Calculated properties

triclinic K2SnH2S3 (P1, no. 1)
functional: r²SCAN+rVV10
calculated density: 2.61 g/cc
formation energy ΔEcp relative to the most competing phases: 52 meV/atom
cohesive energy (E_coh): 3.18 eV/atom

Ti2CuAl (P4/mmm)
functional: hybrid DFT (HSE06)
highest magnetic moment on any atom: 0.77 μ_B
net magnetization: 0.38 T

monoclinic Li2Si6O13 (C2, no. 5)
functional: r²SCAN, of the electrons alone, at long wavelengths
linear birefringence: 0.015
refractive index (RI): 1.492

tetragonal LaThP2 (P4/mmm, no. 123)
functional: DFT (PBEsol)
magnetization M: 0.00 μB/atom

orthorhombic CsBi2CuS4 (Cmcm, no. 63)
functional: hybrid DFT (HSE06)
computed energy band gap: 1.17 eV

Cs2HgS2 (C2/m)
functional: hybrid DFT (HSE06)
computed smallest direct gap: 3.15 eV

Be2BrF3 (C2)
functional: DFT (r2SCAN)
calculated density: 2.67 g/cc
cohesive energy (E_coh): 4.82 eV/atom

triclinic Sb(SO4)F (P-1, no. 2)
functional: r²SCAN+rVV10
volume: 14.1 Å^3/atom

RbGa3Te5 (Cm)
functional: the learned potential PET-MAD, at its own relaxed structure and not DFT's
volume after relaxation with a machine learning potential: 34.78 Å^3/atom
MLIP formation energy (MLIP-relaxed structures): -0.602 eV/atom
MLIP energy above competing phases (MLIP-relaxed structures): 28 meV/atom

tetragonal lithium calcium germanate (I-42m, no. 121), temperature: 300
functional: Boltzmann equation in PET-MAD (on a structure that the potential relaxed and DFT didn't)
orientationally averaged κph at T = 300 K from the BTE with MLIP force constants: 8.70 W/mK
κph at 300 K along the most thermally conductive direction, from the BTE using a machine learning potential (MLP): 10.00 W/mK
lowest principal lattice thermal conductivity (LTC) at 300 K from a phonon BTE calculation with a machine learning potential (MLP): 6.00 W/mK
max-to-min anisotropy ratio of the phonon thermal conductivity at 300 K from BTE calculations with a machine-learned force field: 1.68
direction-averaged LTC in the isotopically pure limit at 300 K (MLP-based phonon BTE): 8.90 W/mK
mean frequency-normalised phonon linewidth at 300 K from MLIP-based Boltzmann transport: 1.8 %

BaCu2S2 (I4/mmm)
functional: DFT (r2SCAN)
electronic contribution to the dielectric constant: 8.36
lowest optical phonon frequency: 73 cm⁻¹
highest Γ-point phonon frequency including LO–TO splitting: 296 cm⁻¹
frequency of Cu vibrating in phase with its periodic images: 101 cm⁻¹

rhombohedral LiPt3Sn2 (R-3m, no. 166)
functional: DFT (r2SCAN)
volume: 17.7 Å^3/atom